Q: What does hybrid DFT (HSE06) give for Si2P2O (Cmc2_1) (-1% biaxial strain in the (001) plane)?
A: The calculated band gap is 2.2 eV.